band alignment (HSE06, as a correction to r²SCAN) gives the Zn$_{2}$SiO$_{4}$ (110) surface (I$\bar{4}$2d, tetragonal) (against: CdTe) (remark: about 2.1 eV more on a face of like energy) an E$_{CBM}$ − E$_{CBM}$(CdTe) at the HSE06 level of -0.81 eV and a lower of the HSE06 electron and hole injection barriers from CdTe of -0.81 eV.

band alignment (HSE06, as a correction to r²SCAN) gives the Hf$_{2}$Ba$_{3}$K$_{2}$O$_{5}$ClF$_{5}$ (001) surface (P4/nmm, tetragonal) (against: CdTe) an E$_{CBM}$ − E$_{CBM}$(CdTe) at the HSE06 level of 3.49 eV, a HSE06 hole injection barrier from CdTe of 0.09 eV and a lower of the HSE06 electron and hole injection barriers from CdTe of 0.09 eV.